Simulation summary

- hexagonal LaH₃O₃ (P6₃/m), (0001)-oriented surface, film thickness 3.8 Å: r²SCAN+D3(BJ)+SOC surface energy 0.6 J/m²
- orthorhombic ordered Cd₀.₂Hg₀.₈S₀.₂Se₀.₈ (Imm2), (010)-oriented surface, film thickness 8.6 Å: PET-OMat-S (machine-learned potential) surface energy 0.1 J/m²
- hexagonal Pt1 Sr1 Zn1 (P6₃/mmc), (112̄0)-oriented surface, film thickness 8.7 Å: vdW-DF2 (remark: doubtful: it includes the strain energy of another functional's geometry) surface energy 0.7 J/m²
- CdAlAsSe (R3m), (11-20) surface, 6.2 Å film: r2SCAN surface energy 0.6 J/m²
- tetragonal Co1 Ti4 (I4/m), (100)-oriented surface, film thickness 7.0 Å: PBEsol surface energy 2.2 J/m²
- CdSnO3 (Pnma), (100) surface, 5.6 Å film: PBEsol surface energy 1.1 J/m²
- AlB2-type ScZn₂, (112̄0)-oriented surface, film thickness 10.7 Å: r²SCAN+rVV10 surface energy 1.9 J/m²
- tetragonal Au8 Co1 (I4/mmm), (100)-oriented surface, film thickness 8.7 Å: PBEsol (remark: not the ground state; doubtful) surface energy 1.3 J/m²
- trigonal Co1 H6 K2 Mg1 (P3̄m1), (112̄0)-oriented surface, film thickness 11.5 Å: r2SCAN surface energy 0.3 J/m²
- Hf3Zr3GaBi2 (P-62m), (10-10) surface, 19.7 Å film: PBEsol surface energy 1.6 J/m²
- tetragonal F1 O1 Pu1 (P4/nmm), (100)-oriented surface, film thickness 5.9 Å: HISS (remark: doubtful: it includes the strain energy of another functional's geometry) surface energy 0.8 J/m²
- hexagonal ordered Zr₀.₅Ti₀.₅As (P6₃mc), (112̄0)-oriented surface, film thickness 9.2 Å: r2SCAN surface energy 1.5 J/m²
- trigonal ordered HfSb₀.₅As₀.₂₅P₀.₂₅ (P3̄m1), (112̄0)-oriented surface, film thickness 9.5 Å: PET-OMAD-S (machine-learned potential) surface energy 1.6 J/m²
- orthorhombic Co1 Si1 Zr1 (Pnma), (010)-oriented surface, film thickness 3.8 Å: PBEsol surface energy 2.6 J/m²
- orthorhombic Ga2 La1 Zn5 (Immm), (010)-oriented surface, film thickness 14.1 Å: PBEsol surface energy 1.1 J/m²
- tetragonal Ag3 Cu7 (P4mm), (110)-oriented surface, film thickness 7.7 Å: MACE-MPA-0 (machine-learned potential) surface energy 1.1 J/m²
- TaW6 (R-3), (10-10) surface, 6.8 Å film: HSE06 (remark: doubtful: it includes the strain energy of another functional's geometry) surface energy 3.9 J/m²
- tetragonal Co4 Ni4 Pt5 (I4/m), (100)-oriented surface, film thickness 9.4 Å: PBEsol surface energy 2.9 J/m²
- hexagonal Ti5 Zr1 (P6̄2m), (101̄0)-oriented surface, film thickness 8.9 Å: LDA (remark: doubtful: it includes the strain energy of another functional's geometry) surface energy 2.2 J/m²
- rhombohedral C3 Hf2 N1 Ti2 (R3̄m), (112̄0)-oriented surface, film thickness 6.3 Å: MACE-MPA-0 (machine-learned potential) surface energy 2.9 J/m²
- rhombohedral ordered Ga₀.₇₅Al₀.₂₅As₀.₇₅Sb₀.₂₅ (R3m), (112̄0)-oriented surface, film thickness 10.2 Å: r2SCAN surface energy 0.7 J/m²
- tetragonal As4 Bi1 La5 (I4/mmm), (110)-oriented surface, film thickness 12.4 Å: PBEsol surface energy 0.6 J/m²
- tetragonal Fe1 Ni1 Zn2 (P4/mmm), (110)-oriented surface, film thickness 5.5 Å: r2SCAN surface energy 1.8 J/m²
- tetragonal Co1 P1 Rh1 (P4/nmm), (100)-oriented surface, film thickness 14.0 Å: HSE06 (remark: doubtful: it includes the strain energy of another functional's geometry) surface energy 2.2 J/m²
- orthorhombic Mo1 Si2 (Pnma), (001)-oriented surface, film thickness 12.5 Å: HSE06 (remark: doubtful: it includes the strain energy of another functional's geometry) surface energy 2.9 J/m²
- Ni4GeSi (Pmn21), (100) surface, 5.6 Å film: HSE06 (remark: doubtful: it includes the strain energy of another functional's geometry) surface energy 2.0 J/m²
- rhombohedral ordered In₀.₂₅Al₀.₇₅P₀.₅Sb₀.₅ (R3m), (112̄0)-oriented surface, film thickness 8.4 Å: PET-MAD-S 1.6 (machine-learned potential) surface energy 0.6 J/m²
- hexagonal ordered Ba₀.₅Sr₀.₅Au₂ (P6/mmm), (112̄0)-oriented surface, film thickness 9.5 Å: PET-OMat-S (machine-learned potential) surface energy 0.6 J/m²
- orthorhombic Al3 Mo1 Ti2 (Cmmm), (100)-oriented surface, film thickness 8.1 Å: PET-OMat-S (machine-learned potential) surface energy 1.6 J/m²
- tetragonal Ga1 Pd2 Sn1 Sr1 (P4/nmm), (100)-oriented surface, film thickness 9.2 Å: PET-MAD-S 1.6 (machine-learned potential) surface energy 0.9 J/m²
- rhombohedral Al3 Cu1 Ti4 (R3m), (112̄0)-oriented surface, film thickness 5.7 Å: PET-OMAD-S (machine-learned potential) (remark: doubtful: the cells may differ in a second way, such as a distortion that only some of them made, so their differences needn't come from the stated change) surface energy 1.6 J/m²
- rhombohedral Au1 Rh2 Y4 (R3̄m), (101̄1)-oriented surface, film thickness 8.2 Å: HSE06 (remark: doubtful: it includes the strain energy of another functional's geometry) surface energy 1.0 J/m²